r²SCAN+rVV10 predicts that C15H10O2 (space group P-1) has a m_e* at 13° from [111] of 3.9 m0, a m_e* at 22° from [10−1] of 9.8 m0 and an electron effective mass m_e* (20° off the b-axis) of 23 m0.

r2SCAN predicts that tetragonal NpIn2O6 (space group P42/mnm) has a magnetization M of 0.0 μB/atom.